Computed values

Crystal  Symmetry  Case  Theory  Remark  Result
L12 Pt$_3$Sn  Pm$\bar{3}$m  copper-for-tin substitution, Cu doping level: 12.5%  HSE  -  density of states within about 0.4 eV of the Fermi energy 0.378 states/eV per atom
CrPt4PdP  P4/mmm  neutral P interstitial, 28-atom cell  GGA-PBEsol  -  density of states within about 0.4 eV of the Fermi energy 0.680 states/eV per atom; near-E$_F$ spin polarization 52.60 %; total magnetization of the cell 12.53 Bohr magnetons; maximum local spin moment 2.971 Bohr magnetons
Hf$_2$PtNiSi$_2$  R3m  -  LAK  -  harmonic mean of the directional hole effective masses 0.582 m₀
Y$_2$Cr$_2$C$_3$ (010) surface  C2/m  t$_{film}$ = 6.7 Å  HSE  -  vacuum work function 3.44 eV
LaRh2P2  P4/nmm  (100) surface, 10.4 Å film  r2SCAN+SOC  -  density of states within about 0.2 eV of the Fermi energy 0.375 states/eV per atom
Cu3SbS4  Pmn21  Ti substituting for Sb, 1 in 4  r²SCAN  -  a 7.500 Å; length of lattice vector b 6.504 Å; lattice parameter c 6.255 Å; mean dopant-site bond length (CN = 4) 2.303 Å; atomic volume change ΔΩ/Ω$_0$ -1.435 %
Rb$_{10}$CuAuO$_4$Te$_2$  I4/mmm  -  HSE  doubtful: it includes the strain energy of another functional's geometry  mixing enthalpy with respect to P4/mmm Rb$_5$CuO$_2$Te and P4/mmm Rb$_5$AuO$_2$Te 0.663 meV/atom
Au2Bi3  P63/mmc  (0001) surface, 6.7 Å film  r²SCAN  -  surface formation energy 0.45 J/m^2
Nb12Bi3Sb  Fm-3  -  GGA-PBEsol  -  formation energy -0.11 eV/atom
ScAsTe  P4/nmm  phosphorus-for-arsenic substitution, 1/8 substitution  GGA-PBEsol  -  density of states within about 0.4 eV of the Fermi energy 0.319 states/eV per atom
MnAu$_{14}$Ge  Amm2  -  GGA-PBEsol  -  a 9.359 Å; length of lattice vector b 5.812 Å; lattice parameter c 9.942 Å
Mg$_3$In$_2$SnO$_8$  Cm  neutral magnesium-on-indium antisite (site 1 of 2), 28-atom supercell, referenced to the pure elements  TM  doubtful: it includes the strain energy of another functional's geometry  defect formation energy 0.05 eV